| Crystal | Symmetry | Theory | Result |
|---|---|---|---|
| LiSr₂InB₄O₁₀ | P2₁/c | r2SCAN+SOC | spin splitting ΔEVB 0.00 meV; VB spin-splitting coefficient α 0.00 eV Å; energy separation of the spin-split conduction bands 0.00 meV; coefficient α of the linear-in-k spin splitting in the conduction band 0.00 eV Å |
| IO₃ (iodine trioxide) | P1̄ | r2SCAN+SOC | spin splitting ΔEVB 0.00 meV; VB spin-splitting coefficient α 0.00 eV Å; energy separation of the spin-split conduction bands 0.00 meV; coefficient α of the linear-in-k spin splitting in the conduction band 0.00 eV Å |
| C₁₆H₄N₄Cl₄ | P1̄ | r2SCAN+SOC | spin splitting ΔEVB 0.00 meV; VB spin-splitting coefficient α 0.00 eV Å; energy separation of the spin-split conduction bands 0.00 meV; coefficient α of the linear-in-k spin splitting in the conduction band 0.00 eV Å |
| PdC10N2H10Cl4 | C2/m | r2SCAN+SOC | spin splitting ΔEVB 0.00 meV; VB spin-splitting coefficient α 0.00 eV Å; energy separation of the spin-split conduction bands 0.00 meV; coefficient α of the linear-in-k spin splitting in the conduction band 0.00 eV Å |
| Rb₄OICl | Cmcm | r2SCAN+SOC | spin splitting ΔEVB 0.00 meV; VB spin-splitting coefficient α 0.00 eV Å; energy separation of the spin-split conduction bands 0.00 meV; coefficient α of the linear-in-k spin splitting in the conduction band 0.00 eV Å |
| Zr₂FeNiSb₂ | R3m | r2SCAN+SOC | spin splitting ΔEVB 0.00 meV; VB spin-splitting coefficient α 0.09 eV Å; energy separation of the spin-split conduction bands 6 meV |
| Sr₂(OH)₂IBr | Cm | r2SCAN+SOC | spin splitting ΔEVB 9 meV; VB spin-splitting coefficient α 0.12 eV Å; energy separation of the spin-split conduction bands 0.00 meV |
| Na₂BaSi₄ | Ima2 | r2SCAN+SOC | spin splitting ΔEVB 0.00 meV; energy separation of the spin-split conduction bands 0.00 meV; coefficient α of the linear-in-k spin splitting in the conduction band 0.06 eV Å |
| CsK₂RhO₄ | I4̄2m | r2SCAN+SOC | spin splitting ΔEVB 0.00 meV; energy separation of the spin-split conduction bands 16 meV |
| K₂BaCr₂O₈ | R3̄m | r2SCAN+SOC | spin splitting ΔEVB 0.00 meV; VB spin-splitting coefficient α 0.00 eV Å; energy separation of the spin-split conduction bands 0.00 meV; coefficient α of the linear-in-k spin splitting in the conduction band 0.00 eV Å |
| C15H15O2RuS | P-1 | r2SCAN+SOC | spin splitting ΔEVB 0.00 meV; VB spin-splitting coefficient α 0.00 eV Å; energy separation of the spin-split conduction bands 0.00 meV; coefficient α of the linear-in-k spin splitting in the conduction band 0.00 eV Å |
| C₄H₄CuIN₂S | P1̄ | r2SCAN+SOC | spin splitting ΔEVB 0.00 meV; VB spin-splitting coefficient α 0.00 eV Å; energy separation of the spin-split conduction bands 0.00 meV; coefficient α of the linear-in-k spin splitting in the conduction band 0.00 eV Å |